Mg2Cd2Zn2Te5S (space group C2) / DFT (LDA) / hole effective mass m_h* harmonically averaged over directions 0.236 m₀